[r2SCAN meta-GGA] CsAg2Te2 in Pnma: r2SCAN-calculated adsorption energy E_ads for COOH = -0.83 eV, r2SCAN-calculated adsorption energy E_ads for HCOO = -0.78 eV, r²SCAN relative adsorption energy ΔΔE_ads(COOH − HCOO) = -0.06 eV
[DFT (PBEsol)] Hf2ScSrN4 in R-3m, rhombohedral: magnetization M = 0.0 μB/atom
[PET-OMATPES scaled to r2SCAN, in a cluster expansion on structures that the potential relaxed and DFT didn't] Al2NiSc in Cmcm, orthorhombic, pair: Al Ni: antisite concentration at 1000 K from a DFT-scaled cluster expansion of a machine-learned potential = 0.0 %, E_ord (MLIP-CE, scaled to DFT) = 218 meV atom⁻¹
[HSE06 hybrid DFT] MgAl2SiN4 in Pmn21: calculated bandgap = 5.7 eV
[the study of doping limits (r2SCAN, against HSE06's band edges)] ordered K0.75Li0.25NbO3 in P4mm, tetragonal: E_pin(p-type) − E_VBM = 1.51 eV
[r2SCAN+rVV10] ordered Rb3.5Li0.5Hf11Te24 in P1, triclinic: calculated bandgap = 0.1 eV
[RPBE] Au9MgK2 in P2/m, monoclinic, (001) facet (remark: relaxed again to a volume 8% larger than its try's): oxygen adsorption energy calculated with the RPBE functional = 1.15 eV
[HSE06 hybrid DFT] BiCs3S4 in Pnma, orthorhombic: calculated smallest direct gap = 2.33 eV, bandgap calculated with spin–orbit coupling (SOC) = 2.33 eV
[r2SCAN+rVV10] Al3Li2NaSb2Te2Br2 in P-4m2, tetragonal: bulk modulus = 31 GPa
[HSE06 hybrid DFT] Nb2Ti3Sr4O15 in R-3m, rhombohedral: calculated bandgap = 3.1 eV
[r2SCAN meta-GGA] Ti8C7 in P4_332, cubic: density = 4.76 g/cm³, signed distance to the hull of all other phases (positive above) = -1 meV atom⁻¹, atomisation energy per atom = 7.04 eV/atom, DOS(E_F) = 0.30 per eV per atom
[HSE06 hybrid DFT] LaMn3Se8O23F in P1, triclinic: E_form = -1.2 eV/atom
[DD-RSH-CAM with spin-orbit coupling] SeO2 in Pmc2_1, orthorhombic: offset of the lowest direct gap above the band gap calculated with DD-RSH-CAM = 0.28 eV
[r2SCAN meta-GGA] CaAl2O4 in Fd-3m: E_form = -3.2 eV/atom [measured: CaAl2O4 (orthorhombic): formation enthalpy -2326 kJ/mol]
[r2SCAN meta-GGA] Ra2GeO4 in Pnma: magnetization M = 0.0 μB/atom
[HSEsol] SnIn16Ba23P32 in P2, monoclinic, no spin: atomic volume = 29 Å³/atom
[r2SCAN+rVV10] Ag2BaSiTe4 in I-42m, tetragonal, face: (0 0 1): average surface energy γ_avg of the Wulff particle = 0.39 J/m^2, percentage of total facet area from the dominant form in the equilibrium morphology = 37 %, equilibrium crystal shape (ECS) flatness = 1, elongation of the crystal's equilibrium form = 1.08, degree of sphericity of the equilibrium crystal habit = 0.91, E_f of a 5 nm nanoparticle = -0.509 eV/atom
[r2SCAN meta-GGA] Sn2GaPt3Hf3 in Imm2, orthorhombic: shear modulus G = 54 GPa, elastic modulus = 146 GPa
[r2SCAN+D4] Pt2Te in P-3m1, (0001) surface: surface energy σ = 0.2 J/m^2
[r2SCAN meta-GGA] Ru2VY in Fm-3m, cubic: bulk modulus = 172 GPa
[r2SCAN+rVV10] CuLiCs2TeSe in P4/nmm, tetragonal: atomic volume = 30 Å³/atom
[the study of doping limits (r2SCAN+rVV10, against HSE06's band edges)] tetragonal Na3SbS4: n-type doping limit (E_CBM − E_F) = 0.84 eV
[r2SCAN meta-GGA] InAgSr4Te2O12 in P-1, triclinic: E_form = -2.1 eV/atom
[r2SCAN+rVV10] Sc7GeS5 in Cmcm, orthorhombic: elongation of the crystal's equilibrium form = 1.14, equilibrium crystal shape (ECS) flatness = 1.04, percentage of total facet area from the dominant form in the equilibrium morphology = 53 %, average surface energy γ_avg of the Wulff particle = 1.10 J/m^2, E_f of a 5 nm nanoparticle = -1.672 eV/atom, degree of sphericity of the equilibrium crystal habit = 0.88